Calculated properties

With ωB97M-V//ωB97X-D3(BJ), we obtain for gaseous TiI (name: titanium monoiodide) (remark: not checked against measurements; probably a little low, as the bonds to iodine come out too short) a vertical electron affinity of 1.20 eV and an anion vertical detachment energy of 1.35 eV.

With r2SCAN-D4//ωB97X-D3(BJ), we obtain for gaseous CoCp2 (name: bis(cyclopentadienyl)cobalt) (remark: not checked against measurements; a ground state's spin is unsure) a vertical electron affinity of 0.23 eV and an adiabatic electron affinity of 0.53 eV.

With CCSD(T)//ωB97X-D3(BJ), we obtain for gaseous RhOCl (name: chlorooxorhodium) (remark: not checked against measurements; spin-contaminated) a vertical electron affinity of 2.51 eV.

Calculations on gaseous SiOF2 (name: difluorooxosilicon) with CCSD(T)//ωB97X-D3(BJ) (remark: not checked against measurements) yield a vertical electron affinity of 0.47 eV, an adiabatic electron affinity of 1.51 eV and an anion vertical detachment energy of 2.72 eV.

With B2GP-PLYP-D3(BJ)//ωB97X-D3(BJ), we obtain for gaseous NiF(acac) (name: (acetylacetonato)fluoronickel) (remark: not checked against measurements; the double hybrid and the other functionals disagree; spin-contaminated; an electronic state is unsure) a vertical electron affinity of 0.16 eV.

With CCSD(T)//ωB97X-D3(BJ), we obtain for gaseous ReS2 (name: rhenium disulfide) (remark: not checked against measurements) a vertical electron affinity of 2.53 eV, an adiabatic electron affinity of 2.60 eV and an anion vertical detachment energy of 2.68 eV.

With ωB97M-V//ωB97X-D3(BJ), we obtain for gaseous GeBrI (name: bromoiodogermylene) (remark: not checked against measurements; probably a little low, as the bonds to iodine come out too short) a vertical electron affinity of 1.50 eV and an anion vertical detachment energy of 1.90 eV.

Calculations on gaseous FeCl(CO)4 (name: tetracarbonylchloroiron) with ωB97M-V//ωB97X-D3(BJ) (remark: not checked against measurements; the double hybrid and the other functionals disagree) yield a vertical electron affinity of 1.55 eV, an adiabatic electron affinity of 2.27 eV and an anion vertical detachment energy of 3.25 eV.

With ωB97M-V//ωB97X-D3(BJ), we obtain for gaseous Ir(C2H4)(CO) (name: carbonyl(ethylene)iridium) (remark: not checked against measurements; unsure, as CCSD(T) disagrees) a vertical electron affinity of 0.79 eV, an adiabatic electron affinity of 1.41 eV and an anion vertical detachment energy of 1.79 eV.

With r2SCAN-D4//ωB97X-D3(BJ), we obtain for gaseous SnI (name: tin monoiodide) (remark: not checked against measurements; probably a little low, as the bonds to iodine come out too short) a vertical electron affinity of 1.40 eV and an anion vertical detachment energy of 1.60 eV.

With B2GP-PLYP-D3(BJ)//ωB97X-D3(BJ), we obtain for gaseous HfH (name: hafnium monohydride) (remark: not checked against measurements) a vertical electron affinity of 0.24 eV and an adiabatic electron affinity of 0.23 eV.

Calculations on gaseous HfI (name: hafnium monoiodide) with CCSD(T)//ωB97X-D3(BJ) (remark: not checked against measurements; probably a little low, as the bonds to iodine come out too short) yield a vertical electron affinity of 0.65 eV and an anion vertical detachment energy of 0.84 eV.

With B2GP-PLYP-D3(BJ)//ωB97X-D3(BJ), we obtain for gaseous Ni(CO)(PF3) (name: carbonyl(trifluorophosphine)nickel) (remark: not checked against measurements; the double hybrid and the other functionals disagree; spin-contaminated) a vertical electron affinity of -0.83 eV, an adiabatic electron affinity of -0.85 eV and an anion vertical detachment energy of -0.45 eV.

Calculations on gaseous LaCl2I (name: dichloroiodolanthanum) with PBE0-D3(BJ)//ωB97X-D3(BJ) (remark: not checked against measurements; probably a little low, as the bonds to iodine come out too short) yield a vertical electron affinity of 1.50 eV and an anion vertical detachment energy of 1.72 eV.

With ωB97M-V//ωB97X-D3(BJ), we obtain for gaseous CuF(NH2) (name: amidofluorocopper) (remark: not checked against measurements; the double hybrid and the other functionals disagree) a vertical electron affinity of 2.20 eV, an adiabatic electron affinity of 2.37 eV and an anion vertical detachment energy of 2.81 eV.

With ωB97M-V//ωB97X-D3(BJ), we obtain for gaseous Mo(CO)4(N2) (name: tetracarbonyl(dinitrogen)molybdenum) (remark: not checked against measurements) a vertical electron affinity of 1.39 eV, an adiabatic electron affinity of 1.56 eV and an anion vertical detachment energy of 1.78 eV.